According to GGA-PBEsol, ScAg3Zn2 [P63/mmc, no. 194] (remark: without LO-TO splitting) has a highest optical phonon frequency at Γ of 214 cm-1. At the GGA-PBEsol level, Zr2TaGe6 [C222, no. 21] (remark: without LO-TO splitting) shows a highest optical phonon frequency at Γ of 258 cm-1. At the GGA-PBEsol level, Ni6In2SnSb [P-6m2] (remark: without LO-TO splitting) shows a highest optical phonon frequency at Γ of 297 cm-1. According to MACE-MPA-0 (machine-learned potential), Ba2Cu2O3 [C2/m, no. 12] (remark: without LO-TO splitting) has a highest optical phonon frequency at Γ of 740 cm-1. At the PET-MAD-S 1.6 (machine-learned potential) level, Sr2Ag2Ga [C2/c, no. 15] (remark: without LO-TO splitting) shows a highest optical phonon frequency at Γ of 154 cm-1. At the GGA-PBEsol level, FrK2NbO4 [I-42m, no. 121] (remark: without LO-TO splitting) shows a highest optical phonon frequency at Γ of 797 cm-1. At the MEAM (force field) level, FePd4 [I4/m, no. 87] (remark: without LO-TO splitting) shows a highest optical phonon frequency at Γ of 185 cm-1. According to MACE-MPA-0 (machine-learned potential), Ba3Au3Ag2 [Cmcm, no. 63] (remark: without LO-TO splitting) has a highest optical phonon frequency at Γ of 120 cm-1. According to GGA-PBEsol, In4AlSb5 [I-4m2, no. 119] (remark: without LO-TO splitting) has a highest optical phonon frequency at Γ of 299 cm-1. At the GGA-PBEsol level, Ni3Au2CuSn6 [P-31m, no. 162] (remark: without LO-TO splitting) shows a highest optical phonon frequency at Γ of 244 cm-1. According to GGA-PBEsol, SrLaAgSe3 [P21/m] (remark: without LO-TO splitting) has a highest optical phonon frequency at Γ of 180 cm-1. At the PET-MAD-S 1.6 (machine-learned potential) level, Ti5AuIn4 [P4/mmm, no. 123] (remark: without LO-TO splitting) shows a highest optical phonon frequency at Γ of 231 cm-1. According to PET-OMat-S (machine-learned potential), Mg4La5Al [P4/mmm, no. 123] (remark: without LO-TO splitting) has a highest optical phonon frequency at Γ of 194 cm-1. At the PET-MAD-S 1.6 (machine-learned potential) level, TiNb2Ru3 [P4/mmm, no. 123] (remark: without LO-TO splitting) shows a highest optical phonon frequency at Γ of 256 cm-1. According to GGA-PBEsol, NbWMo2 [Immm, no. 71] (remark: without LO-TO splitting) has a highest optical phonon frequency at Γ of 266 cm-1. At the GGA-PBEsol level, BaInAs [Pnma, no. 62] (remark: without LO-TO splitting) shows a highest optical phonon frequency at Γ of 192 cm-1. According to GGA-PBEsol, Ca2MgAsSb [Cmc21, no. 36] (remark: without LO-TO splitting) has a highest optical phonon frequency at Γ of 279 cm-1. According to PET-OMAD-S (machine-learned potential), KGeH3 (potassium germyl) [P21/m, no. 11] (remark: without LO-TO splitting) has a highest optical phonon frequency at Γ of 1733 cm-1. At the MACE-MPA-0 (machine-learned potential) level, Rh8Ni [I4/mmm, no. 139] (remark: without LO-TO splitting) shows a highest optical phonon frequency at Γ of 206 cm-1. At the rVV10 level, TaWS2Se2 [Cm, no. 8] (remark: without LO-TO splitting) shows a highest optical phonon frequency at Γ of 354 cm-1. According to PET-MAD-S 1.6 (machine-learned potential), CaCuBi [F-43m, no. 216] (remark: without LO-TO splitting) has a highest optical phonon frequency at Γ of 184 cm-1. According to GGA-PBEsol, Rb2Na3Br5 [C2/m, no. 12] (remark: without LO-TO splitting) has a highest optical phonon frequency at Γ of 187 cm-1. At the GGA-PBEsol level, BaGaAlTe4 [P4/nbm, no. 125] (remark: without LO-TO splitting) shows a highest optical phonon frequency at Γ of 326 cm-1. According to GGA-PBEsol, Ti2ZnAl3 [P63/mmc, no. 194] (remark: without LO-TO splitting) has a highest optical phonon frequency at Γ of 535 cm-1. According to Stillinger-Weber (force field), CdHg2Zn2Se5 [R3m] (remark: without LO-TO splitting) has a highest optical phonon frequency at Γ of 318 cm-1. At the r²SCAN level, Sr2RuCuO6 [I4/m] (remark: doubtful: it relaxed to a cell whose proportions differ from the given one's by over 8%; without LO-TO splitting) shows a highest optical phonon frequency at Γ of 668 cm-1. According to GGA-PBEsol, MgPbSSe [P-6m2, no. 187] (remark: without LO-TO splitting) has a highest optical phonon frequency at Γ of 345 cm-1. At the GGA-PBEsol level, BaYCo4P4 [P4/mmm] (remark: without LO-TO splitting) shows a highest optical phonon frequency at Γ of 385 cm-1. According to PET-MAD-S 1.6 (machine-learned potential), BaPbF6 [R-3] (remark: without LO-TO splitting) has a highest optical phonon frequency at Γ of 515 cm-1. According to GGA-PBEsol, Au8Ge [I4/mmm, no. 139] (remark: without LO-TO splitting) has a highest optical phonon frequency at Γ of 128 cm-1. According to GGA-PBEsol, InAl2P2As [P63mc, no. 186] (remark: without LO-TO splitting) has a highest optical phonon frequency at Γ of 445 cm-1. According to rVV10, Pt3TeS5 [Cm] (remark: without LO-TO splitting) has a highest optical phonon frequency at Γ of 328 cm-1.